First-principles data

r2SCAN meta-GGA gives Sc2MnZnC (P4/mmm) a ⟨q_Bader⟩(Sc) of 1.58 e, a ⟨q_Bader⟩(Mn) of 0.32 e, a ⟨q_Bader⟩(Zn) of -1.40 e and a ⟨q_Bader⟩(C) of -2.07 e.